Compound; System; Functional; Remark; Result
baddeleyite (ZrO₂); carbon-for-oxygen substitution adjacent to interstitial hydrogen, charge -1, at a 4-fold site of O, C1 symmetry, local vibrational mode: the highest of 2, mainly a stretch of C-H; r2SCAN meta-GGA; the structure may be metastable in r2SCAN; "vibrational frequency in the harmonic approximation 2979 cm-1; harmonic vibrational frequency of the deuterated defect (H → D) 2187 cm-1; harmonic frequency with ¹³C substituted for ¹²C at the defect C atom 2970 cm-1"
gas-phase reaction Ru(C2H5)Cp(CO) + Si(OH)(CH3)(OSiH3)2 → RuH(OSi(CH3)(OSiH3)2)(C2H5)Cp(CO); "second reactant: a molecular model of a silanol beside a methyl; surface modeled: a low-k organosilicate"; transition-state theory with Eckart tunneling on r2SCAN-D4//ωB97X-D3(BJ); not checked against measurements; "log10(k∞/cm³ molecule⁻¹ s⁻¹) at 100 °C -24.3; log10(k∞/cm³ molecule⁻¹ s⁻¹) at 200 °C -22.9; log10(k∞/cm³ molecule⁻¹ s⁻¹) at 300 °C -21.8; log10(k∞/cm³ molecule⁻¹ s⁻¹) at 400 °C -21.1"